With DFT (PBEsol), we obtain for Li4BaP2 (lithium barium phosphide) [R-3m, rhombohedral] an orientationally averaged effective hole mass (harmonic average) of 0.477 m_0, a Voigt–Reuss–Hill shear modulus of 32.85 GPa, an isotropic Young's modulus in the Voigt–Reuss–Hill (VRH) scheme of 78.09 GPa, a c11 of 94.34 GPa and a c12 of 18.23 GPa.
With HSEsol, we obtain for TaWS2Se2 [P3m1, trigonal] (+3% (0001) biaxial strain) a theoretical band gap of 0.00 eV.
With HSE06 hybrid DFT, we obtain for FeGa2Se4 (iron gallium selenide) [I-42m, tetragonal] a formation energy per atom of -0.72 eV/atom.
With SevenNet-l3i5 (machine-learned potential), we obtain for SnPb2O6 (tin lead oxide) [C2/m, monoclinic] a formation energy per atom of -1.05 eV/atom.